DFT results

compound	theory	remark	result
Mo(CH₂CHCH₂)(CO)(ads) → Mo(CH₂CHCH₂)(ads) + CO(ads) on Mo(111)	rev-vdW-DF2	this method missed its lab check; the saddle has no imaginary mode on a rigid slab	transition-state energy relative to the adsorbed reactant 0.06 eV
the reaction CHCCHCCHCO* → CHCCHCCH* + CO* on Ru(0001)	rev-vdW-DF2	this method missed its lab check	transition-state energy relative to the adsorbed reactant 0.97 eV
reaction cyclo[CH2CH2CH2CH2CH2]* → cyclo[CH2CH2CH2CH2CH]* + H* on Si-terminated C49-TiSi2(021) (axes a < c < b)	rev-vdW-DF2	this method missed its lab check	transition-state energy relative to the adsorbed reactant 1.33 eV; apparent activation energy relative to the gas-phase reactant 0.95 eV
CH₃C(O)₂CC(CH₂)O(ads) → CH₃C(O)O(ads) + CH₂C(C)O(ads) on Rh(211)	rev-vdW-DF2	this method missed its lab check	transition-state energy relative to the adsorbed reactant 0.59 eV
the reaction WBr2* → WBr* + Br* on W(110)	r2SCAN+rVV10//rev-vdW-DF2	the same calculation in rev-vdW-DF2 missed its lab check	transition-state energy relative to the adsorbed reactant 0.44 eV
the reaction SiFI3* → SiI3* + F* on Si-terminated tetragonal MoSi2(112)	rev-vdW-DF2	this method missed its lab check; an adsorbate has partly split; the path may rise further; a lower path, on which other bonds change too, may exist; the barrier may be far too high, as the path may not begin at the reactant's lowest pose; only an estimate, as no saddle converged	transition-state energy relative to the adsorbed reactant 1.92 eV
the reaction BN* → B* + N* on Ir(111)	RPBE//rev-vdW-DF2	-	transition-state energy relative to the adsorbed reactant 1.06 eV
CHCHCH(ads) → C₂H₂(ads) + CH(ads) on Cu(111)	r2SCAN+rVV10//rev-vdW-DF2	the same calculation in rev-vdW-DF2 missed its lab check	transition-state energy relative to the adsorbed reactant 1.67 eV